First-principles data

rutile SnO₂ (P4₂/mnm, no. 136), iron replacing tin, -1 charge state with 5 unpaired e⁻
functional: HSE06 (partly with r2SCAN force constants) + T-matrix
remark: not checked against measurements; the defect's scattering is probably a little low; a charged defect's resonance can depend on the cell's size; leaves out scattering by the defect's spin or reorientation
lowest resonant phonon-scattering frequency (sharp or broad, from the scattering phase shifts): 4.2 THz

alpha-Al2O3 (R-3c), C on O's site, charge -1, 1 unpaired electron
functional: PBEsol (partly with r2SCAN force constants) + T-matrix
remark: not checked against measurements; the defect's scattering is probably a little low; a charged defect's resonance can depend on the cell's size; leaves out scattering by the defect's spin or reorientation
lowest resonant phonon-scattering frequency (sharp or broad, from the scattering phase shifts): 10 THz

3C-SiC, platinum replacing carbon, neutral charge state
functional: r2SCAN + T-matrix
remark: not checked against measurements
lowest resonant phonon-scattering frequency (sharp or broad, from the scattering phase shifts): 3.1 THz

cubic In₂O₃, cobalt replacing indium, In(S₆) site, q = 0
functional: HSE06 (partly with r2SCAN force constants) + T-matrix
remark: not checked against measurements
lowest resonant phonon-scattering frequency (sharp or broad, from the scattering phase shifts): 4.8 THz

MgO (Fm-3m), Al on Mg's site, charge +1
functional: PBEsol (partly with r2SCAN force constants) + T-matrix
remark: not checked against measurements; the defect's scattering is probably a little low; a charged defect's resonance can depend on the cell's size
lowest resonant phonon-scattering frequency (sharp or broad, from the scattering phase shifts): 9.8 THz

ZnInGaO4 (R3m), vacancy on O's site, ordered model, (1 Ga + 3 Zn)-coordinated O site, neutral
functional: r2SCAN + T-matrix
remark: not checked against measurements; the real, disordered material conducts heat much less well; a lower structure may have been missed; this charge state may not be the stable one
lowest resonant phonon-scattering frequency (sharp or broad, from the scattering phase shifts): 2.3 THz

zinc-blende GeSi, rhenium replacing silicon, ordered structure, -1 charge state
functional: r2SCAN + T-matrix
remark: not checked against measurements; the real, disordered material conducts heat much less well
lowest resonant phonon-scattering frequency (sharp or broad, from the scattering phase shifts): 2.2 THz

Si, rhodium substitutional, in the q = +1 charge state
functional: r2SCAN + T-matrix
remark: not checked against measurements
lowest resonant phonon-scattering frequency (sharp or broad, from the scattering phase shifts): 2.7 THz

GaN, aluminum replacing gallium, neutral charge state
functional: HSE06 (partly with r2SCAN force constants) + T-matrix
remark: not checked against measurements
lowest resonant phonon-scattering frequency (sharp or broad, from the scattering phase shifts): 7.5 THz

wurtzite AlN (P63mc), As on Al's site, charge -1, 1 unpaired electron
functional: PBEsol (partly with r2SCAN force constants) + T-matrix
remark: not checked against measurements; the defect's scattering is probably a little low; a charged defect's resonance can depend on the cell's size; leaves out scattering by the defect's spin or reorientation; from a small supercell, whose images affect the defect strongly
lowest resonant phonon-scattering frequency (sharp or broad, from the scattering phase shifts): 2.9 THz